| crystal | case | method | remark | Bader charge on Si in the ground state [e] | atoms-in-molecules (AIM) charge on Si with the core vacancy present and its charge counted [e] | range (max − min) of Si 2p3/2 shifts over like atoms in the initial-state approximation [eV] |
|---|---|---|---|---|---|---|
| amorphous SiO2 with 4.1 OH per nm² | surface Si atom (bonded to 3 O, and to F of the adsorbate; 1.2 Å below the adsorbate-free surface's top heavy atom; one of 2 alike) beside reacted NF3 (split into FNO (with O from the slab, with no bond to the surface) and 2 × F (on Si)), coverage 0.69 per nm² | r²SCAN on r²SCAN+rVV10 geometries | one small patch, and a learned potential made the glass; the surface is metastable, as it has a lower form; other products may be lower | 3.25 | 3.55 | 0.20 |